Calculated properties

adsorbed CH3NH on Ru(0001) by rev-vdW-DF2 => net adsorbate charge (Bader partitioning of the electron density) -0.29 e, work-function difference between the surface with and without the adsorbate, one adsorbate per 1.02 nm² -0.65 eV, ω_max of the adsorbate (harmonic) 3325 cm-1
MeSH adsorbed on TiN(111), with a full layer of O in the places of the next N, molecular adsorbate, areal density 1.08 nm⁻² by r2SCAN+rVV10 (remark: an idealized termination) => Bader net charge on the adsorbed molecule or its fragments 0.18 e, work function change upon adsorption -1.19 eV
CH3CCHCC adsorbed on Mo(321) by rev-vdW-DF2 => net adsorbate charge (Bader partitioning of the electron density) -1.96 e, work-function difference between the surface with and without the adsorbate, one adsorbate per 1.11 nm² -0.26 eV, ω_max of the adsorbate (harmonic) 2989 cm-1
adsorbed CH2C on the Ru/Si-terminated (110) surface of CsCl-type RuSi by rev-vdW-DF2 => net adsorbate charge (Bader partitioning of the electron density) -1.05 e, work-function difference between the surface with and without the adsorbate, one adsorbate per 0.97 nm² -0.20 eV, ω_max of the adsorbate (harmonic) 3078 cm-1
atomic Si adsorbed on Si-terminated tetragonal MoSi2(112) precovered with 4.8 Si per nm², lateral cell area: 1.24 nm² by rev-vdW-DF2 (remark: an adsorbed state may be short-lived) => net adsorbate charge (Bader partitioning of the electron density) -0.01 e, adsorption-induced work function change -0.02 eV, ω_max of the adsorbate (harmonic) 257 cm-1
NH3 adsorbed on Rh(111) precovered with 2.0 CH2CHCH2 per nm², 1.01 nm² cell by rev-vdW-DF2 => net adsorbate charge (Bader partitioning of the electron density) 0.16 e, adsorption-induced work function change -0.61 eV, ω_max of the adsorbate (harmonic) 3437 cm-1
O3 adsorbed on Ir(111) precovered with 1.9 (MeCp) per nm², 1.61 nm² cell by rev-vdW-DF2 (remark: includes a transfer of charge that depends on the cell, and is probably overstated; an adsorbed state may be short-lived; only a state on top of the layer, and a chemisorbed one may have been missed; it may split as it lands) => net adsorbate charge (Bader partitioning of the electron density) -0.55 e, adsorption-induced work function change 0.78 eV, ω_max of the adsorbate (harmonic) 1009 cm-1
Rh(acac)3 on hydroxyl-terminated α-Al2O3(0001) with 15.3 nm⁻² bridging OH, molecular adsorbate, areal density 0.73 nm⁻² by r2SCAN+rVV10 => Bader net charge on the adsorbed molecule or its fragments -0.01 e, change in vacuum level on adsorption -0.18 eV
tricarbonyl(2,3-dimethylbutadiene)ruthenium adsorbed on W(110), with half a layer of O in threefold hollows (2×1), molecular adsorbate, areal density 0.88 nm⁻² by r2SCAN+rVV10 (remark: at best metastable, as a reacted form is lower in r2SCAN+rVV10) => Bader net charge on the adsorbed molecule or its fragments -1.53 e, work function change upon adsorption -0.94 eV
acetone adsorbed on bare NiSi(010), in the setting Pnma, whose b is the shortest axis, coverage 0.89 per nm², intact by r2SCAN+rVV10 (remark: the thin slab distorts; the surface is metastable, as it has a lower form) => Bader net charge on the adsorbed molecule or its fragments -1.43 e, work function change upon adsorption -0.28 eV
hexafluorobutadiene adsorbed on bare anatase TiO2(101), coverage 0.86 per nm², intact by r2SCAN+rVV10 (remark: at best metastable, as a reacted form is lower in r2SCAN+rVV10) => Bader net charge on the adsorbed molecule or its fragments 0.00 e, change in vacuum level on adsorption -0.61 eV
H2S adsorbed on a bare MgO(100) slab, molecular adsorbate, areal density 0.71 nm⁻² by r2SCAN+rVV10 (remark: at best metastable, as a reacted form is lower in r2SCAN+rVV10) => Bader net charge on the adsorbed molecule or its fragments -0.10 e, change in vacuum level on adsorption 0.24 eV
SiMe3(NEt2) adsorbed on bare Cu2O(111), coverage 0.81 per nm², intact by r2SCAN+rVV10 (remark: the surface is metastable, as it has a lower form) => Bader net charge on the adsorbed molecule or its fragments 0.11 e, change in vacuum level on adsorption -1.28 eV
PH3 adsorbed on bare α-quartz SiO2(0001), closed by siloxane bridges, coverage 0.70 per nm², intact by r2SCAN+rVV10 => Bader net charge on the adsorbed molecule or its fragments 0.01 e, change in vacuum level on adsorption -0.01 eV
atomic Si adsorbed on Co/Si-terminated CoSi(100) precovered with 14.1 Si per nm², lateral cell area: 1.56 nm² by rev-vdW-DF2 (remark: an adsorbed state may be short-lived) => net adsorbate charge (Bader partitioning of the electron density) 0.24 e, adsorption-induced work function change 0.12 eV, ω_max of the adsorbate (harmonic) 331 cm-1
adsorption system of WOCl4 on hydroxylated ZrO2(-111) (monoclinic phase), 4.5 bridging OH nm^-2, molecular adsorbate, areal density 0.75 nm⁻² by r2SCAN+rVV10 (remark: a bond of the surface opens) => Bader net charge on the adsorbed molecule or its fragments -0.36 e, change in vacuum level on adsorption 1.18 eV
SiOCH(CH2N(CH3)2)(CH3)(ad) on the copper (111) crystal face by rev-vdW-DF2 => net adsorbate charge (Bader partitioning of the electron density) 0.31 e, work-function difference between the surface with and without the adsorbate, one adsorbate per 0.9 nm² -1.12 eV, ω_max of the adsorbate (harmonic) 3030 cm-1
adsorbed CH3CH(CH)NC(CH3)NCH(CH)CH3 on Co(0001) by rev-vdW-DF2 => net adsorbate charge (Bader partitioning of the electron density) -1.38 e, work-function difference between the surface with and without the adsorbate, one adsorbate per 1.33 nm² -1.25 eV, ω_max of the adsorbate (harmonic) 3077 cm-1
adsorbed CCHNC on Ni(111) by rev-vdW-DF2 => net adsorbate charge (Bader partitioning of the electron density) -0.80 e, work-function difference between the surface with and without the adsorbate, one adsorbate per 0.85 nm² -0.09 eV, ω_max of the adsorbate (harmonic) 3084 cm-1
adsorbed SiCl3 on the Ni-terminated (100) surface of δ-Ni2Si (axis convention b < a < c) by rev-vdW-DF2 => net adsorbate charge (Bader partitioning of the electron density) -0.11 e, work-function difference between the surface with and without the adsorbate, one adsorbate per 1.05 nm² 0.38 eV, ω_max of the adsorbate (harmonic) 513 cm-1
CCHCHCCHC adsorbate on the silicon-terminated (111) face of TiSi2 in the C54 structure by rev-vdW-DF2 (remark: the surface itself rearranges) => net adsorbate charge (Bader partitioning of the electron density) -4.08 e, work-function difference between the surface with and without the adsorbate, one adsorbate per 1.36 nm² -0.27 eV, ω_max of the adsorbate (harmonic) 3061 cm-1
AlMe3 adsorbed on AlN(10-10), with one F on each top Al and one H on each top N, molecular adsorbate, areal density 1.08 nm⁻² by r2SCAN+rVV10 => Bader net charge on the adsorbed molecule or its fragments 0.07 e, change in vacuum level on adsorption 0.31 eV
CH(ads) on CoSi2(111) with Si termination and a precoverage of 13.5 Si/nm², lateral cell area: 1.12 nm² by rev-vdW-DF2 => net adsorbate charge (Bader partitioning of the electron density) -1.86 e, adsorption-induced work function change -0.06 eV, ω_max of the adsorbate (harmonic) 2947 cm-1
S adatom on Cl-terminated Si(100)(2×1), both atoms of each dimer bearing one Cl, coverage of 0.85 nm⁻² by r2SCAN+rVV10 (remark: a bond of the surface opens) => Bader net charge on the adsorbed molecule or its fragments -1.34 e, change in vacuum level on adsorption 0.00 eV, magnitude of the net Hirshfeld spin moment on the adsorbate 0.00 μB
ZnEt2 adsorbed on θ-TaN(0001), with a full layer of NH in the places of the next N, molecular adsorbate, areal density 1.12 nm⁻² by r2SCAN+rVV10 (remark: an idealized termination) => Bader net charge on the adsorbed molecule or its fragments -0.01 e, work function change upon adsorption 0.09 eV
PO on the Si-terminated PtSi(011) surface (axes b < a < c) by rev-vdW-DF2 => net adsorbate charge (Bader partitioning of the electron density) -0.91 e, work-function difference between the surface with and without the adsorbate, one adsorbate per 1.58 nm² 0.07 eV, ω_max of the adsorbate (harmonic) 639 cm-1
HCHO on fluorinated monoclinic HfO2(-111) with 18.3 F/nm², molecular adsorbate, areal density 0.76 nm⁻² by r2SCAN+rVV10 (remark: the surface is metastable, as it has a lower form; a bond of the surface opens) => Bader net charge on the adsorbed molecule or its fragments 0.08 e, change in vacuum level on adsorption -0.60 eV
Mo(NMe2)4 adsorbed on amorphous Si2N2O with 1.7 NH2, 3.4 OH and 3.4 NH per nm², molecular adsorbate, areal density 0.85 nm⁻² by r2SCAN+rVV10 (remark: one small patch, and a learned potential made the glass; the surface is metastable, as it has a lower form) => Bader net charge on the adsorbed molecule or its fragments 0.06 e, change in vacuum level on adsorption -0.59 eV